{"formula": "wurtzite ZnO with 25% Cd on the cation sublattice", "case": "(0001) film, +1% biaxial strain, one Zn36Cd12O48 SQS", "xc": "r2SCAN meta-GGA", "remark": "not checked against measurements", "unit-cell edge length a [angstrom]": 3.364, "cell length c [angstrom]": 5.257}